Computed values

Mn₂Ni (Immm) by r2SCAN => mean formation energy of a set of vacancies 1.32 eV
TiPt₃Cu₂ (Cmmm) by r2SCAN => mean formation energy of a set of vacancies 1.41 eV
Sr₃CuZn₃ (Imm2) by r2SCAN => mean formation energy of a set of vacancies 0.90 eV
Mn5Ga (Cmmm) by r2SCAN => mean formation energy of a set of vacancies 1.39 eV
HfCuSi2 (P4/nmm) by PBEsol => mean formation energy of a set of vacancies 2.07 eV
MnRhBe₂ (Fm3̄m) by r2SCAN => mean formation energy of a set of vacancies 1.65 eV
TaNi₅Cu₂ (I4/mmm) by r2SCAN => mean formation energy of a set of vacancies 1.69 eV
FeNi3Be2 (P4/mmm) by r2SCAN => mean formation energy of a set of vacancies 1.75 eV
Th₃Ni₄Si₄ (Immm) by r2SCAN => mean formation energy of a set of vacancies 2.31 eV
Ti4VGe3 (P-31m) by PBEsol => mean formation energy of a set of vacancies 2.46 eV
Mn₄Co₅Ga (R3̄m) by r2SCAN => mean formation energy of a set of vacancies 1.19 eV
Li₂CuGe (F4̄3m) by r2SCAN => mean formation energy of a set of vacancies 0.77 eV
LaMnAl₁₁ (C2/m) by r2SCAN => mean formation energy of a set of vacancies 0.55 eV
MnP-type rhodium germanide by r2SCAN => mean formation energy of a set of vacancies 1.80 eV
Sr₃Cu₄Ge₄ (Immm) by r2SCAN => mean formation energy of a set of vacancies 1.39 eV
CrB-type YGe (Cmcm) by r2SCAN => mean formation energy of a set of vacancies 1.88 eV
Sc₅Ge₄ (Pnma) by r2SCAN => mean formation energy of a set of vacancies 1.64 eV
ThTiSi₃ (P6₃/mmc) by r2SCAN => mean formation energy of a set of vacancies 1.77 eV
PrAgAl (Pnma) by r2SCAN => mean formation energy of a set of vacancies 1.28 eV
LaMg₄Rh₂ (P4₂/mnm) by r2SCAN => mean formation energy of a set of vacancies 1.47 eV
Zr₅Ge₂ (C2/c) by r2SCAN => mean formation energy of a set of vacancies 1.95 eV
Fe₃Al₂Ge (P6₃/mmc) by r2SCAN => mean formation energy of a set of vacancies 1.41 eV
ZnZr₆N₄ (Cmcm) by r2SCAN => mean formation energy of a set of vacancies 1.30 eV
LaIr2Si2 (I4/mmm) by r2SCAN => mean formation energy of a set of vacancies 1.95 eV
LuIr7 (Fm-3m) by r2SCAN => mean formation energy of a set of vacancies 1.75 eV
LaNiGa (P2₁/c) by r2SCAN => mean formation energy of a set of vacancies 1.62 eV
MnFeAl (Pnma) by r2SCAN => mean formation energy of a set of vacancies 2.03 eV
Ta₂FeAl₃ (P6₃/mmc) by r2SCAN => mean formation energy of a set of vacancies 2.35 eV
SrPd₂In (Pna2₁) by r2SCAN+rVV10 => mean formation energy of a set of vacancies 1.38 eV
TaMn (Pm3̄m) by PBEsol => mean formation energy of a set of vacancies 2.43 eV
Zr₄Co₄Si₇ (I4/mmm) by r2SCAN => mean formation energy of a set of vacancies 1.66 eV
TaGe (Pnma) by r2SCAN => mean formation energy of a set of vacancies 0.56 eV